DFT results

Compound & Symmetry & Case & Functional & Remark & Result \\
\hline
near-interface Ga dangling bond with three N back-bonds at SiO$_{2}$ on both polar faces of GaN & - & 0.7 Å into the GaN from interface 1, the Ga face, (0001), of GaN against SiO2, total charge 0, reaction: Ga-H + H2O → Ga-OH + H2 & HSE06 hybrid DFT & one path at one site in one model; the molecule starts bonded to another atom; an end point may not be fully relaxed; more than one step, with one saddle converged; not checked against measurements & energy barrier from the initial state to the transition state 2.67 eV \\
gaseous CaH2⁻ & - & doublet, anion of: calcium dihydride & ωB97X-D3(BJ) & - & harmonic frequency ω_1 (of 3 modes, lowest first) 427 1/cm; harmonic frequency ω_2 (of 3 modes, lowest first) 1091 1/cm; harmonic frequency ω_3 (of 3 modes, lowest first) 1130 1/cm \\
the gas-phase dissociation RuCl2(OH) → RuCl2 + OH & - & - & PBE0-D3(BJ)//ωB97X-D3(BJ) & not checked against measurements; a ground state's spin is unsure & bond strength (BDE, 0 K) 2.44 eV \\
pristine Rh(111) & - & Cl atom (in AlCl2; bonded to Al) of reacted AlCl3 (split into AlCl2 (on Rh) and Cl (on Rh)), coverage 1.01 per nm² & r²SCAN+rVV10 & other products may be lower & Cl-Al bond distance 2.10 Å; height above the topmost non-hydrogen atom of the adsorbate-free surface 3.8 Å \\
α-cristobalite SiO2(101) with 4.9 single silanols per nm² & - & etch step (*O)3Si(CF3) + HF(g) → (*O)2SiF(CF3) + *OH (HF breaking the Si-O back bond), 1.63 nm² cell & r²SCAN+rVV10 & - & final-state length of the newly formed Si–F bond 1.58 Å; final-state length of the newly formed O–H bond 0.97 Å \\
reaction CH$_{3}$NC* + O* → CH$_{2}$NC* + OH* on the Mo(110) surface & - & - & r²SCAN+rVV10//rev-vdW-DF2 & the same calculation in rev-vdW-DF2 missed its lab check & activation energy E$_{a}$ (reference: reactants adsorbed separately) 1.86 eV \\
gas-phase dissociative ionization e⁻ + SnH2(OMe)2 → SnH(OMe)2 + H⁺ + 2 e⁻ & - & - & B2GP-PLYP-D3(BJ)//ωB97X-D3(BJ) & not checked against measurements & minimum energy thermochemically required for the reaction at 0 K 16.56 eV \\
the reaction CH3C(CH2)N* + O* → CH3C(CH)N* + OH* on Co(0001) & - & - & r²SCAN+rVV10//rev-vdW-DF2 & the same calculation in rev-vdW-DF2 missed its lab check & activation energy E$_{a}$ (reference: reactants adsorbed separately) 1.07 eV \\
monoclinic ZrO2 & P21/c & Co on Zr's site, net spin 4 μB at charge +1 and 5 μB at charge 0 & HISS & the same atoms are lower as another defect; the spin is unsure; the host also self-traps holes; such barriers missed their lab check, and real ones can be far lower & classical barrier to hole trapping by the defect in charge state 0, from configuration-coordinate curves 0.01 eV; Marcus activation energy for hole capture by the defect in charge state 0 0.03 eV \\
thermal ALD of Ru on Ru(0001) from Ru(C6H6)(tmm), then O2, then CH3OH & - & doses: 10 Pa for 2 s then 100 Pa for 10 s then 100 Pa for 10 s, with 5 s purges, tmm: trimethylenemethane & a mean-field microkinetic model on r²SCAN+rVV10//rev-vdW-DF2 (worse than guessing on published processes) & this model missed its lab check; the model has no sink for the precursor's carbon, so any that stays limits growth; no sign that the precursor is stable & top of the ALD temperature window over a 50 to 400 °C sweep 400 °C \\
hydroxylated monoclinic HfO2(-111), with 2.3 terminal OH and 2.3 bridging OH per nm² & - & band of the Hf-O stretch of OH bonded to two Hf (mixed with the skeletal bend at Hf bonded to two Cl and four O; one mode per cell) at the reacting site after the step O-HfCl3* + H2O → O-HfCl2(OH)* + HCl (earlier: HfCl4 binds at O-H and loses Cl as HCl), 1.3 nm² cell & rev-vdW-DF2 & not checked against measurements; the product may have lower forms; less sure, as it couples to atoms that were held & out-of-plane IR intensity per cell 17 km/mol \\
MoSi2 & I4/mmm & free-standing 0.91 nm thick (110) film, 4 atomic layers, 300 K, current along [1-1-1] & RPBE on rescaled r²SCAN geometries & not checked against measurements & Sharvin conductance per unit width 4.82 G₀/nm; specific ballistic conductance G$_{b}$/A 0.408 ×10¹⁵ S/m²; (G$_{bal}$/A)/(G$_{bal}$/A)_bulk 2.81; fraction of bulk conductivity at the same constant scattering time 1.88 \\
Si & Fd$\bar{3}$m & intrinsic stacking fault (ISF) on (111), with 10×10²⁰ free holes per cm³ & HSE06 on r²SCAN geometries & not checked against measurements & fault energy per unit area 40.0 mJ/m² \\
gaseous SbOBr⁺ & - & doublet, cation of: bromooxoantimony & ωB97X-D3(BJ) & - & Hirshfeld partial charge on antimony 0.94 e; Hirshfeld partial charge on oxygen -0.09 e; Hirshfeld partial charge on bromine 0.15 e; Hirshfeld atomic spin population of antimony 0.00; Hirshfeld atomic spin population of oxygen 0.93; Hirshfeld atomic spin population of bromine 0.08 \\
4H-SiC & - & point defect $\mathrm{Sn_{C}}$, 4H polytype, hexagonal (h) C site, charge +2, no free-carrier scattering, 1e20 defects/cm³ & r²SCAN + T-matrix and Boltzmann transport & this method missed its lab check on dopants that give free carriers; the defect's scattering is probably a little low; rough, as its electronic state depends on the k-points & 300 K lattice thermal conductivity k$_{⊥c}$ 104 W/(m·K); c-axis lattice thermal conductivity κ$_{L}$ at 300 K 103 W/(m·K) \\
β-Si3N4 & P63/m & Ta on Si's site, charge +1 & r2SCAN meta-GGA & - & mean Bader charge per atom for 4 N atoms lying 1.9 Å from the defect center -2.00 e; net atomic charge from Bader analysis for one N atom 2.9 Å from the center of the defect -2.30 e; mean Bader charge per atom for 3 Si atoms lying 3.0 Å from the defect center 3.09 e; mean Bader charge per atom for 2 Si atoms lying 3.1 Å from the defect center 3.08 e; mean Bader charge per atom for 3 Si atoms lying 3.2 Å from the defect center 3.08 e; net atomic charge from Bader analysis for one N atom 3.2 Å from the center of the defect -2.31 e \\